Calculations on an O atom (of a hydroxyl; neighbours Zn at 1.99 Å (which has 4 O), In at 2.23 Å (6 O), In at 2.35 Å (5 O); H at 0.980 Å; 0.98 Å from the defect) at interstitial H (charge -1; as a hydroxyl; nearest metals Zn at 2.2 Å, Zn at 2.2 Å, Zn at 2.6 Å, In at 2.7 Å and In at 2.9 Å) in amorphous In-Zn oxide (In:Zn = 1:2) with r²SCAN ΔSCF (remark: a learned potential made the glass; it may ionize in a larger cell; metals trap two of the electrons, and in HSE06 such forms are almost never as stable as charge +1; without the cell's charged background, about 0.2 eV higher per unit of positive charge) yield an O 1s XPS binding energy shift vs. the mean over O atoms in the defect-free film of 1.51 eV.